Ta3NbC4 (P-6m2), neutral Nb vacancy, 32-atom cell / MS2 / DOS within ~0.4 eV of EF: 0.299 states/eV per atom
HfNbTe4 (P2/m) / rev-vdW-DF2 / DOS within ~0.4 eV of EF: 0.556 states/eV per atom
YCu2 (Imma), neutral Y vacancy, 24-atom cell / LDA (remark: doubtful: the average over energy may be far from the value at the Fermi level itself, and can even change the other way) / DOS within ~0.4 eV of EF: 0.606 states/eV per atom
SbNbSe4, Pb replacing Sb in a sheet, +3% in-plane biaxial strain, 16.7% Pb doping / PBE / DOS within ~0.4 eV of EF: 0.287 states/eV per atom
CuZn (R-3m) / WC / DOS within ~0.4 eV of EF: 0.248 states/eV per atom
CsHg2 (Fd-3m) / MS2 (remark: doubtful) / DOS within ~0.4 eV of EF: 0.723 states/eV per atom
Ag3Sb (Pmm2), Cd replacing Ag (site 3 of 3), with 16.7% cadmium / PBE / DOS within ~0.4 eV of EF: 0.341 states/eV per atom
TiNb2Mo4 (Cm), neutral Ti vacancy defect, 28 atoms/cell / PBEsol / DOS within ~0.4 eV of EF: 0.844 states/eV per atom
Nb6SiC2N3 (Amm2) / optB88-vdW / DOS within ~0.4 eV of EF: 0.522 states/eV per atom
CoTc (P4/mmm) / WC / DOS within ~0.4 eV of EF: 1.208 states/eV per atom / mixing energy relative to Tc and Co in the Fm-3m structure: 6.904 meV atom⁻¹ / directionally averaged bare plasma frequency: 7.043 eV / ab-plane unscreened plasma frequency: 7.430 eV / c-axis unscreened plasma energy: 6.199 eV / product of resistivity and electron mean free path, averaged over directions: 4.811 10⁻¹⁶ Ω m²
PdTeSe (P213) / r2SCAN / DOS within ~0.4 eV of EF: 0.531 states/eV per atom / mixing enthalpy with respect to Pa-3 PdSe2 and Pa-3 PdTe2: -5.924 meV atom⁻¹
HgZn4As3 (P4/mmm) / WC / DOS within ~0.4 eV of EF: 0.272 states/eV per atom
Ag9InSnSb (P4mm) / PBE / DOS within ~0.4 eV of EF: 0.324 states/eV per atom
LuNi2Si2 (I4/mmm), at a (001) biaxial strain of -1% / PBEsol / DOS within ~0.4 eV of EF: 0.620 states/eV per atom
Fe2Pt3Ni3 (P4mm), Au replacing Ni (next to 4 Fe, 6 Ni and 2 Pt), with 16.7% gold / PBEsol / DOS within ~0.4 eV of EF: 1.006 states/eV per atom / spin polarization around the Fermi energy: -50.03 % / total magnetization of the cell: 17.96 μ_B / max. atomic spin moment ms: 3.078 μ_B
CuS (Cmcm), P replacing S (5-fold site), with 16.7% phosphorus / PBE / DOS within ~0.4 eV of EF: 0.408 states/eV per atom
Mg5Au (R32), neutral Mg vacancy defect (next to 2 Au and 10 Mg), 24 atoms/cell / r2SCAN / DOS within ~0.4 eV of EF: 0.341 states/eV per atom
WC-type TaC (P-6m2) / LAK / DOS within ~0.4 eV of EF: 0.740 states/eV per atom
InGa2As2Sb (P3m1), Bi replacing Sb, site fraction 1/4 / PBE / DOS within ~0.4 eV of EF: 0.038 states/eV per atom
spinel Ni3S4, Ga replacing Ni (6-fold site), with 16.7% gallium / WC / DOS within ~0.4 eV of EF: 0.618 states/eV per atom
TcNi3 (Pm-3m) / r2SCAN / DOS within ~0.4 eV of EF: 0.851 states/eV per atom / spin polarization around the Fermi energy: 1.27 % / max. atomic spin moment ms: 1.809 μ_B
Fe6SnGe2Si3 (P3m1) / WC / DOS within ~0.4 eV of EF: 0.857 states/eV per atom / spin polarization around the Fermi energy: -60.55 % / max. atomic spin moment ms: 1.139 μ_B
NbReSi (P31m) / PBEsol / DOS within ~0.4 eV of EF: 0.567 states/eV per atom
HfZr2N3 (P-3m1), Ta replacing Zr, with 25% tantalum / r2SCAN / DOS within ~0.4 eV of EF: 0.318 states/eV per atom